Compound  Symmetry  Case  Method  Remark  Result
orthorhombic Hf0.5Zr0.5O2(100) film on an amorphous SiO2 substrate  -  O atom (bonded to 2 Si at 1.56 to 1.71 Å with an angle of 134°; 1.8 Å from the defect's centre; 5.9 Å into the amorphous SiO2 from the other interface) at an O vacancy (charge +2; 5.8 Å into the amorphous SiO2 from the interface) in a stack  HSE06 ΔSCF  atoms' shifts narrowly missed their lab check; one small model of the interface; the alloy is an ordered stand-in; includes this model's interface dipole  oxygen 1s binding-energy shift relative to the mean line inside defect-free orthorhombic Hf0.5Zr0.5O2 4.62 eV
amorphous In-Ga-Zn oxide (In:Ga:Zn = 1:3:6)  -  O atom (of those within 4 Å) whose 1s level changes most at an O vacancy (charge +2)  r2SCAN ΔSCF  not checked against measurements; a learned potential made the glass; without the cell's charged background, about 0.2 eV higher per unit of positive charge; some sites aren't minima in HSE06; most sites include a lasting rearrangement of the glass  site-averaged oxygen 1s core-electron binding energy shift (ΔCEBE) for the 6 sites bonded to 1 gallium and 3 zinc atoms, relative to the oxygen mean in the defect-free film 0.83 eV; O 1s core-level shift (CLS) averaged over the 4 sites with 1 In, 1 Ga and 1 Zn as bonded neighbours, referenced to the mean O binding energy in the defect-free film -0.08 eV; O 1s core-level shift (CLS) averaged over the 7 sites with 1 In, 1 Ga and 2 Zn as bonded neighbours, referenced to the mean O binding energy in the defect-free film 0.59 eV; site-averaged oxygen 1s core-electron binding energy shift (ΔCEBE) for the 3 sites bonded to 1 indium and 3 zinc atoms, relative to the oxygen mean in the defect-free film 0.10 eV; site-averaged O 1s CLS in 4-fold zinc coordination (3 sites, site BE minus mean O BE in the defect-free film) 0.42 eV
bare Ti(0001)  -  O atom (in C2H3O; bonded to C, and to 3 Ti of the surface) of reacted acetic acid (split into C2H3O (on Ti) and OH (on Ti)), coverage 0.84 per nm²  PBEsol ΔSCF on r2SCAN+rVV10 geometries  not checked against measurements; other products may be lower  ΔBE(O 1s) vs. O bonded to C in AcOH(g) (adsorbate-free surface work function Φ added) -1.39 eV
monoclinic ZrO2  P21/c  Al on Zr's site next to Ca on Zr's site, charge -3, atom: O with 1 Al at 1.83 Å, 1 Zr at 2.02 Å and 1 Ca at 2.33 Å, 1.8 Å from the defect  HSE06 ΔSCF on r2SCAN geometries  such values missed their lab check  oxygen 1s core-electron binding energy minus its value at the same site in the defect-free lattice -1.30 eV; O 1s core-level binding energy shift relative to the average over O sites in the perfect crystal -1.55 eV
amorphous Al2O3/amorphous InGaZnO4 heterostructure  -  O atom (bonded to 1 Ga at 1.84 Å, 1 Zn at 1.98 Å and 1 In at 2.04 Å; 2.6 Å from the defect's centre; 6.4 Å into the amorphous InGaZnO4 from the other interface) at an O vacancy with added F (charge +1; 6.3 Å into the amorphous InGaZnO4 from the interface) in a stack  HSE06 ΔSCF  atoms' shifts narrowly missed their lab check; one small model of the interface  O 1s BE shift vs. the same atom without the defect 0.75 eV
amorphous In-Ga-Zn oxide (In:Ga:Zn = 2:1:3)  -  O atom (neighbours Zn at 1.97 Å (which has 4 O), In at 2.14 Å (5 O), Zn at 2.20 Å (4 O), In at 2.29 Å (6 O)), defect-free, quenched sample 4  HSE06 ΔSCF on r2SCAN geometries  not checked against measurements; a learned potential made the glass  O 1s core-level binding energy shift relative to the O average in the defect-free film -0.48 eV
Al0.25Ga0.75N(0001) with an overlayer of Al2O3  -  O atom (bonded to 3 Al at 1.74 to 1.85 Å; 2.9 Å from the defect's centre; 1.3 Å into the amorphous Al2O3 from the interface at the N face (000-1) of Al0.25Ga0.75N) at an N dangling bond (backed by two Ga and one Al) with S in place of the N (charge 0; 0.6 Å into the Al0.25Ga0.75N from the interface at the N face (000-1) of Al0.25Ga0.75N) in a stack  r2SCAN ΔSCF on HSE06 geometries  atoms' shifts narrowly missed their lab check; one small model of the interface; the glass has partly ordered  O 1s XPS peak shift toward higher binding energy from the average position inside the amorphous Al2O3 before the defect is introduced 0.38 eV
monoclinic Ga2O3  -  Ag-for-Ga substitution (AgGa), charge -2, on the Ga site with 6 O at 1.94 to 2.07 Å, atom: O with 2 Ga at 1.78 Å and 1 Ag at 2.21 Å, 2.2 Å from the defect  r2SCAN ΔSCF  such values missed their lab check  oxygen 1s core-electron binding energy minus its value at the same site in the defect-free lattice -1.62 eV; O 1s core-level binding energy shift relative to the average over O sites in the perfect crystal -1.49 eV; O 1s initial-state CLS vs. the equivalent site in defect-free bulk -1.54 eV; screening contribution to the O 1s binding-energy shift with respect to the corresponding site in the pristine crystal -0.08 eV